DFT results

compound, space group, case, method, remark, result
Cu4MnTe4, #121, "substitutional rhenium impurity at the manganese site, substituted fraction x = 1/4", GGA-PBEsol, -, N(E) within ~0.4 eV of EF 0.387 states/eV per atom; spin polarisation of the electronic states near the Fermi level 37.87 %; cell spin magnetic moment 11.95 Bohr magnetons; maximum local spin moment 3.737 Bohr magnetons
Pt3Ni, -, "(100) slab, ~8 Å thick", HSE06 hybrid DFT, -, N(E) within ~0.2 eV of EF 0.447 states/eV per atom; spin polarisation of the electronic states near the Fermi level -31.18 %; maximum local spin moment 1.474 Bohr magnetons
RhPt2Zn, #65, "substitutional cobalt impurity at the rhodium site, substituted fraction x = 1/8", BEEF-vdW, -, N(E) within ~0.4 eV of EF 0.793 states/eV per atom; spin polarisation of the electronic states near the Fermi level -6.00 %; cell spin magnetic moment 1.218 Bohr magnetons; maximum local spin moment 1.687 Bohr magnetons
Ta2Nb2CrN5, #107, -, MACE-MPA-0 (machine-learned potential), not the ground state, ΔHf -0.87 eV/atom
Ca3Ni7Si2, R-3m, -, r2SCAN-L, doubtful: it includes the strain energy of another functional's geometry, ΔHf -0.38 eV/atom
Ir2S3, #60, "substitutional platinum impurity at the iridium site, substituted fraction x = 1/16", r2SCAN meta-GGA, -, "lattice parameter a 8.505 Å; unit cell dimension b 6.045 Å; lattice constant c 6.181 Å; ⟨dNN⟩ (dopant site, 6-fold coordination) 2.421 Å; relative change in volume per atom 0.568 %"
Ru2O5, #12, "neutral ruthenium vacancy, supercell of 28 atoms, under oxygen-rich conditions", GAM, doubtful: it includes the strain energy of another functional's geometry, energy of formation 1.84 eV
FeNiB, #62, -, GGA-PBEsol, -, N(E) within ~0.4 eV of EF 0.632 states/eV per atom; spin polarisation of the electronic states near the Fermi level -40.52 %; maximum local spin moment 2.181 Bohr magnetons